First-principles data

With r²SCAN, we obtain for orthorhombic BO₃Y (Cmcm) a formation energy from the elements of -3.31 eV/atom.
Calculations on tetragonal In₂NiRu (P4/mmm) with r²SCAN yield a Ni 3d electron count per atom (filled states) of 9.0, a centre of gravity of the occupied Ni 3d states with respect to the Fermi energy of -1.79 eV, a Ru 4d electron count per atom (filled states) of 7.6, a centre of gravity of the occupied Ru 4d states with respect to the Fermi energy of -2.22 eV, an In 5s electron count per atom (filled states) of 1.0 and a centre of gravity of the occupied In 5s states with respect to the Fermi energy of -6.90 eV.
With r²SCAN, we obtain for cubic PdRhSnY (F4̄3m) a real part of the dielectric function at 633 nm of -1.9 and an imaginary part of the dielectric function at 633 nm of 11.
With r²SCAN, we obtain for BaSr2PbF8 (I4/mmm) a formation energy from the elements of -3.80 eV/atom.
With r2SCAN+U, we obtain for tetragonal Np₃O₁₂Rb₄Y (I4/mmm) a minimum Np–O interatomic distance of 1.98 Å, a minimum Y–O interatomic distance of 2.29 Å and a minimum Rb–O interatomic distance of 3.04 Å.
With r²SCAN, we obtain for cubic CoCrGaNi (F4̄3m) an interband part of Im ε(ω) at a photon energy of 0.5 eV of 33, an interband part of Im ε(ω) at a photon energy of 0.75 eV of 21, an interband part of Im ε(ω) at a photon energy of 1 eV of 22, an interband part of Im ε(ω) at a photon energy of 1.25 eV of 25, an interband part of Im ε(ω) at a photon energy of 1.5 eV of 20 and an interband part of Im ε(ω) at a photon energy of 2 eV of 33.
With r2SCAN+rVV10, we obtain for triclinic C₈H₁₁N₇O₅ (P1̄) a minimum H–O interatomic distance of 0.98 Å, a minimum C–H interatomic distance of 1.08 Å, a minimum O–N interatomic distance of 1.22 Å, a minimum C–N interatomic distance of 1.33 Å and a N–N nearest-neighbor distance of 1.34 Å.
Calculations on KLuS2 (R-3m) with r²SCAN yield an energy offset between the first and second valence bands of 0.00 eV.
With r²SCAN, we obtain for the 99Ru Mössbauer resonance in tetragonal Hf₄Ir₃Ru (I4/mmm) a Ru Mössbauer isomer shift with respect to ruthenium metal of -0.19 mm/s, a nuclear quadrupole coupling constant of ruthenium of 0.05 mm/s, a Ru-site Vzz of 0.61 ×10²¹ V/m² and an asymmetry parameter of the electric field gradient at Ru of 0.00.
With r²SCAN, we obtain for tetragonal CdCu₄S₈Sn₂Zn (P4̄2m) a bandgap pressure coefficient αP of 39.8 meV/GPa, a calculated derivative of the band gap with respect to ln V of -2.96 eV and a bulk modulus (K) of 74.4 GPa.
With r2SCAN+U, we obtain for cubic Mn₇O₁₂ (Im3̄) an average volume of manganese atoms by Bader partitioning of 7.5 Å3 and an average volume of oxygen atoms by Bader partitioning of 11.4 Å3.
With r²SCAN, we obtain for Y2MnN3 (Immm) a second-order elastic constant C11 of 291 GPa, a second-order elastic constant C12 of 58.2 GPa, a second-order elastic constant C13 of 67.2 GPa, a second-order elastic constant C22 of 417 GPa, a second-order elastic constant C23 of 131 GPa and a second-order elastic constant C33 of 382 GPa.